According to PBEsol, the CuPt2Ti(100) surface (I4/mmm) (film 3.9 angstroms in thickness) has a work function Φ of 5.12 eV.
According to r²SCAN+D4, the Al(i)× defect in AlGa6AsSb6 (Imm2) (calculated in a cell of 28 atoms) has a computed energy gap between occupied and unoccupied states of 0.000 eV.
According to HSE06, Sn2PtIrMn2 (P-4m2) (remark: doubtful) has a ΔH_mix relative to MnPtSn (F-43m) and MnIrSn (F-43m) of -2.515 meV atom⁻¹.
At the PBEsol level, the Cd3STe2(11-20) surface (P3m1) (film 6.6 angstroms in thickness) shows a CBM depth below vacuum of 3.92 eV.
According to HSE12, the AlPtLa2(11-20) surface (R3m) (film 9.1 angstroms in thickness) has an electronic density of states near the Fermi level (within about 0.2 eV) of 0.602 states/eV per atom.
According to PBEsol, Zn3Mg2Se2Te3 (R3m) has an average electron effective mass of 0.12 m0.
At the HSE06 level, MoNb4CN4 (P3m1) shows an electronic density of states near the Fermi level (within about 0.4 eV) of 0.110 states/eV per atom.
At the PET-OMat-S (machine-learned potential) level, the (110) surface of V3W (Fm-3m) (4.3 Å film) shows a specific surface energy of 2.58 J/m^2.
At the OFR2 level, CoCaC (P4/nmm) shows an electronic density of states near the Fermi level (within about 0.4 eV) of 0.410 states/eV per atom.
At the PBEsol level, Al4Mn4W3CrMo4 (P-43m) (remark: not the ground state) shows a mean atomic volume of 13.8 Å^3/atom.
According to r2SCAN, the O(i)× defect in IrMgP (P31m) (27-atom supercell, elemental reference states) has a defect formation energy of 0.02 eV.
At the r2SCAN level, the Pt(Ir) defect (site 2 of 2) in IrMg3O6 (R-3) (substituted fraction x = 1/4) (remark: not the ground state; doubtful: two programs disagree under PBEsol) shows a ΔE_sub of 1.81 eV.
According to HSE06, Ga3Ir3Ti2HfCa3 (Imm2) has a direction-averaged hole mass mh (harmonic mean) of 0.768 m0, a Hill shear modulus of 54.25 GPa, a VRH-averaged elastic modulus E of 143.5 GPa, a ΔH_mix relative to CaTiIrGa (F-43m) and CaHfIrGa (F-43m) of 0.054 meV atom⁻¹, a polycrystalline Poisson's ratio ν (Hill average) of 0.322 and a longitudinal sound speed in the polycrystalline material of 4.630 km/s.
At the PBEsol level, the ZnCuHf(11-20) surface (P-6m2) (film 10.7 angstroms in thickness) shows a work function Φ of 4.56 eV.
According to HSE03, the Bi(Ge) defect (next to 4 Mo and 2 Ni) in MoNi2Ge3 (Pmc21) (substituted fraction x = 1/12) has an electronic density of states near the Fermi level (within about 0.4 eV) of 0.258 states/eV per atom.
At the r2SCAN level, the V(Fe)× defect in PtFeMnTi (F-43m) (calculated in a cell of 32 atoms) (remark: doubtful) shows an electronic density of states near the Fermi level (within about 0.4 eV) of 0.494 states/eV per atom, a spin polarization around the Fermi energy of 15.62 %, a cell spin magnetic moment of 38.06 Bohr magnetons and a maximum local spin moment of 3.706 Bohr magnetons.